Simulation summary

Sn3Cu6AgNi2 [Imm2] (at a pressure of 5 GPa) was studied in PBEsol, where its DOS near EF (about ±0.4 eV) equals 0.379 states/eV per atom. CuPdV3 [I4mm] was studied in r²SCAN, where its unit-cell parameter a equals 3.022 Å, its c-axis length equals 14.48 Å, its calculated density equals 8.107 g cm⁻³, its mean NN distance equals 2.566 Å, its shortest bond length from V to its first coordination sphere equals 2.542 Å and its maximum first-shell V–neighbour separation r_max equals 3.029 Å. Within HSE06, MoWO5 [Pmma] is found to have a calculated Eg of 0.00 eV. LaCrO4 [I41/a] was studied in PBEsol, where its formation energy equals -2.66 eV atom⁻¹. TaNbVWTe8 [Cm] (+4.5% biaxial strain in the (100) plane, other dimensions held) was studied in LDA, where its DOS near EF (about ±0.4 eV) equals 0.641 states/eV per atom, its spin polarization P close to the Fermi level equals -7.34 % and its largest atomic spin magnetic moment equals 1.322 μ_B. Ba2TaO4 [I4/mmm] was studied in HSE06 (remark: without LO-TO splitting), where its maximum zone-center phonon frequency (no LO-TO splitting) equals 555 cm-1. GaNi9Sc2 [P4/mmm] (+2.4% (001) biaxial strain) was studied in MACE-MPA-0 (machine-learned potential), where its cell volume per atom equals 12.6 Å^3/atom. Co4SrBaP8 [P4/mmm] (+3% (001) biaxial strain, out-of-plane dimension fixed) was studied in optB86b-vdW (remark: doubtful), where its strain energy equals 22.33 meV atom⁻¹. CuZr2Hf [P4/mmm] was studied in LDA (remark: doubtful), where its average vF equals 3.118 10⁵ m/s. Within HSE06, SnMg2SiN4 [I-42m] (at a pressure of 1.5 GPa) is found to have a ΔV/V0 of -0.869 %. IrB [Cmcm] (-1.5% biaxial strain in the (010) plane) was studied in r²SCAN, where its DOS near EF (about ±0.2 eV) equals 0.129 states/eV per atom, its strain energy equals 10.04 meV atom⁻¹ and its average in-plane normal stress (+ tensile, − compressive) equals -9.584 GPa. Within r²SCAN, Ni7PdPtFe3 [Pmm2] is found to have a cell volume per atom of 11.7 Å^3/atom.